First-principles data

Calculations on the F_{O}–F_{O} complex in α-SnO with r2SCAN meta-GGA yield a minimum energy found with respect to the nearest pair for charge +2 and defect–defect distance 3.81 Å of 0.18 eV and a minimum energy found with respect to the nearest pair for charge +2 and defect–defect distance 4.94 Å of -0.01 eV. Calculations on Be on Al's site next to Ti on Al's site in wurtzite AlN [P63mc] with r2SCAN meta-GGA yield a minimum energy found with respect to the nearest pair for charge 0 and defect–defect distance 4.37 Å of 0.24 eV. With r2SCAN meta-GGA, we obtain for F on O's site next to Si on In's site in bixbyite In2O3 [Ia-3] a minimum energy found with respect to the nearest pair for charge +2 and defect–defect distance 3.83 Å of 0.64 eV, a minimum energy found with respect to the nearest pair for charge +2 and defect–defect distance 4.03 Å of 0.68 eV, a minimum energy found with respect to the nearest pair for charge +2 and defect–defect distance 4.28 Å of 0.58 eV, a minimum energy found with respect to the nearest pair for charge +2 and defect–defect distance 4.3 Å of 0.57 eV, a minimum energy found with respect to the nearest pair for charge +2 and defect–defect distance 4.31 Å of 0.59 eV and a minimum energy found with respect to the nearest pair for charge +2 and defect–defect distance 4.34 Å of 0.86 eV. Calculations on the C_{P}–Sn_{In} complex in zincblende InP [F-43m, No. 216] with r2SCAN meta-GGA yield a minimum energy found with respect to the nearest pair for charge 0 and defect–defect distance 4.9 Å of 0.20 eV.